Simulation summary

compound, symmetry, functional, result
alpha-Sr₂VO₄, -, r2SCAN+DMFT at 600 K with no U on the anions, optical spectral weight ratio SW_DMFT/SW_band (0.5 eV cutoff) 67 %; daylight transmittance at a film thickness of 10 nm from dynamical mean-field theory 91.6 %
N4 O2 Ti9, "P3̄c1, No. 165", r2SCAN+DMFT at 600 K with no U on the anions, optical spectral weight ratio SW_DMFT/SW_band (0.5 eV cutoff) 95 %; DMFT luminous transmittance of a 10 nm thick metallic film 26 %; DMFT solar absorptance of a flat surface 45.4 %; absorption coefficient at a wavelength of 5000 nm from dynamical mean-field theory 26.7 per μm; R(5000 nm) from DMFT 85 %; band gap in the paramagnetic state (DMFT optics) 0.0 eV
Ag2 Cr1 O2, "P3̄m1, No. 164", r2SCAN+DMFT at 600 K with no U on the anions, "optical spectral weight ratio SW_DMFT/SW_band (0.5 eV cutoff) 67 %; daylight transmittance at a film thickness of 10 nm from dynamical mean-field theory 69.7 %; α_sol (flat metal surface, DMFT) 55 %; absorption coefficient at a wavelength of 633 nm from dynamical mean-field theory 14.4 per μm; R(633 nm) from DMFT 33 %; band gap in the paramagnetic state (DMFT optics) 0.0 eV"
Ge1 N1 Ti2, "P6₃/mmc, No. 194", r2SCAN+DMFT at 600 K with no U on the anions, optical spectral weight ratio SW_DMFT/SW_band (0.5 eV cutoff) 96 %; DMFT luminous transmittance of a 10 nm thick metallic film 26 %; DMFT solar absorptance of a flat surface 39.2 %; absorption coefficient at a wavelength of 5000 nm from dynamical mean-field theory 48.5 per μm; R(5000 nm) from DMFT 93 %; band gap in the paramagnetic state (DMFT optics) 0.0 eV
Al2 O15 Ti7, "C2/m, No. 12", r2SCAN+DMFT at 600 K with no U on the anions, optical spectral weight ratio SW_DMFT/SW_band (0.5 eV cutoff) 59 %; DMFT luminous transmittance of a 10 nm thick metallic film 91 %; DMFT solar absorptance of a flat surface 80.5 %; absorption coefficient at a wavelength of 5000 nm from dynamical mean-field theory 14.7 per μm; R(5000 nm) from DMFT 66 %; band gap in the paramagnetic state (DMFT optics) 0.0 eV
N4 Ti5, "I4/m, No. 87", r2SCAN+DMFT at 600 K with no U on the anions, "optical spectral weight ratio SW_DMFT/SW_band (0.5 eV cutoff) 97 %; daylight transmittance at a film thickness of 10 nm from dynamical mean-field theory 30.4 %; α_sol (flat metal surface, DMFT) 36 %; absorption coefficient at a wavelength of 633 nm from dynamical mean-field theory 81.5 per μm; R(633 nm) from DMFT 69 %; band gap in the paramagnetic state (DMFT optics) 0.0 eV"
ScTi9N10, P-1, r2SCAN+DMFT at 600 K with no U on the anions, "optical spectral weight ratio SW_DMFT/SW_band (0.5 eV cutoff) 92 %; daylight transmittance at a film thickness of 10 nm from dynamical mean-field theory 73 %; α_sol (flat metal surface, DMFT) 29 %; absorption coefficient at a wavelength of 633 nm from dynamical mean-field theory 52.7 per μm; R(633 nm) from DMFT 78 %; band gap in the paramagnetic state (DMFT optics) 0.0 eV"